Calculated properties

Crystal; Symmetry; System; Theory; Result; experimental value
Sc₂GaAlO₆; R3; -; MACE-MPA-0 (machine-learned potential); "Voigt–Reuss–Hill shear modulus 84.44 GPa; aggregate Young's modulus Y (VRH) 220.1 GPa; C11 322.0 GPa; C12 149.7 GPa; C13 110.4 GPa; C33 300.7 GPa"; -
GaBi; F-43m; cell parameters taken from GaSb; PET-MAD-S 1.6 (machine-learned potential); "Voigt–Reuss–Hill shear modulus 24.42 GPa; aggregate Young's modulus Y (VRH) 65.23 GPa; C11 85.89 GPa; C12 56.13 GPa; C44 34.05 GPa; ν_VRH 0.335"; -
ordered TlCl₀.₅Br₀.₅; Fd-3m; -; PET-OMAD-S (machine-learned potential); "Voigt–Reuss–Hill shear modulus 7.03 GPa; aggregate Young's modulus Y (VRH) 19.04 GPa; Γ-point frequency of the computational cell's topmost phonon branch 124.5 1/cm; energy relative to the ordered R-3m structure -0.017 meV/atom"; -
ordered W₀.₅Mo₀.₅N; Pmm2; -; PET-OMat-S (machine-learned potential); "Voigt–Reuss–Hill shear modulus 133.2 GPa; aggregate Young's modulus Y (VRH) 355.1 GPa"; -
Na9Ga4; Cmcm; -; PET-OMat-S (machine-learned potential); "Voigt–Reuss–Hill shear modulus 5.96 GPa; aggregate Young's modulus Y (VRH) 15.82 GPa; ν_VRH 0.326; longitudinal wave velocity of the polycrystalline aggregate 3.162 km s⁻¹; S-wave velocity of the polycrystalline material 1.607 km s⁻¹; Debye characteristic temperature from elastic data 179.0 K"; -
SrCaNCl; R3m; -; GGA-PBE; "Voigt–Reuss–Hill shear modulus 32.00 GPa; aggregate Young's modulus Y (VRH) 79.72 GPa; C11 104.3 GPa; C12 33.23 GPa; C13 25.21 GPa"; -
LaIn₃B₄O₁₂; R32; -; SevenNet-l3i5 (machine-learned potential); "Voigt–Reuss–Hill shear modulus 30.55 GPa; aggregate Young's modulus Y (VRH) 85.43 GPa; C11 236.3 GPa; C12 155.9 GPa; C13 95.05 GPa; C33 154.7 GPa"; -
TaRu₂Al; P4/mmm; -; PET-OMat-S (machine-learned potential); "Voigt–Reuss–Hill shear modulus 111.5 GPa; aggregate Young's modulus Y (VRH) 286.0 GPa; C11 360.0 GPa; C12 165.2 GPa; C13 132.3 GPa; C33 395.2 GPa"; -
K2LiAs; P63/mmc; -; PET-MAD-S 1.6 (machine-learned potential); "Voigt–Reuss–Hill shear modulus 10.77 GPa; aggregate Young's modulus Y (VRH) 26.44 GPa; C11 35.31 GPa; C12 14.87 GPa; C13 9.52 GPa; C33 17.82 GPa"; -
double perovskite LiSr2ReO6; Fm-3m; -; GGA-PBEsol; "Voigt–Reuss–Hill shear modulus 58.60 GPa; aggregate Young's modulus Y (VRH) 147.9 GPa; C11 163.5 GPa; C12 73.52 GPa; C44 69.91 GPa"; -
MgCdZnS₃; P3m1; -; PET-MAD-S 1.6 (machine-learned potential); "Voigt–Reuss–Hill shear modulus 38.01 GPa; aggregate Young's modulus Y (VRH) 99.38 GPa; C11 135.9 GPa; C12 65.45 GPa; C13 54.02 GPa; C33 154.8 GPa"; -
NbTiN₂; P4/mmm; -; MACE-MPA-0 (machine-learned potential); "Voigt–Reuss–Hill shear modulus 111.1 GPa; aggregate Young's modulus Y (VRH) 294.4 GPa; C11 425.4 GPa; C12 291.9 GPa; C13 125.8 GPa; C33 578.6 GPa"; -
B3 ZnO; -; -; SevenNet-0 (machine-learned potential); "Voigt–Reuss–Hill shear modulus 35.83 GPa; aggregate Young's modulus Y (VRH) 98.41 GPa; C11 150.9 GPa; C12 118.7 GPa; C44 60.72 GPa"; "ZnO (P63mc): Young's modulus = 123.6 GPa (single crystal, 298 K); ZnO (zincite, P63mc): shear modulus = 46.8 GPa (single crystal, 298 K)"
ZnCdSn₂O₆; R3; -; MACE-MPA-0 (machine-learned potential); "Voigt–Reuss–Hill shear modulus 35.56 GPa; aggregate Young's modulus Y (VRH) 97.70 GPa; C11 248.1 GPa; C12 124.5 GPa; C13 74.88 GPa; C33 162.1 GPa"; -
BiNb₂Ge₂Sb; P4mm; -; PET-MAD-S 1.6 (machine-learned potential); "Voigt–Reuss–Hill shear modulus 78.97 GPa; aggregate Young's modulus Y (VRH) 191.0 GPa; C11 176.2 GPa; C12 88.79 GPa; C13 58.43 GPa; C33 222.2 GPa"; -
InP; R-3m; -; GFN1-xTB (tight binding); "Voigt–Reuss–Hill shear modulus 18.62 GPa; aggregate Young's modulus Y (VRH) 49.73 GPa; C11 66.71 GPa; C12 34.68 GPa; C13 36.70 GPa; C33 120.3 GPa"; InP (zincblende, F-43m): shear modulus = 36.5 GPa (isotropic polycrystal average), Young's modulus = 93.8 GPa (isotropic polycrystal average)